Computed values

trigonal zinc monosulfide (ZnS) (P3m1), (11-20) plane strained biaxially by -2.4%, remaining dimensions unchanged by PET-OMAD-S (machine-learned potential) → strain energy per atom 12.85 meV per atom, average of the two in-plane principal stresses (tension taken as positive) -4.687 GPa
Ce2Se2BrCl (P-4m2), -1% uniaxial strain along [001] by GGA-PBEsol → lattice constant a 4.334 Å, cell length c 7.707 Å, crystal density 6.350 g cm⁻³, mean nearest-neighbour distance 2.928 Å, shortest Se nearest-neighbour distance 2.896 Å, longest Se bond length in the first coordination shell 3.779 Å